amorphous HfO2 with 6.7 OH per nm², surface O atom (bonded to Hf, and to Zr of the adsorbate; level with the adsorbate-free surface's top heavy atom) beside the adsorbed product of the step O-H* + ZrCp(NMe2)3 → O-Zr(C5H5)(NMe2)2* + HNMe2, coverage 0.84 per nm²
functional: PBEsol ΔSCF on r2SCAN+rVV10 geometries
remark: its lab check passed, but had no case like this; one small patch, and a learned potential made the glass; the product may have lower forms
O 1s core ionization energy (relative to the vacuum level of the surface with no adsorbate, calibrated using one experimental peak): 534.48 eV
O 1s BE shift from the substrate signal: -0.03 eV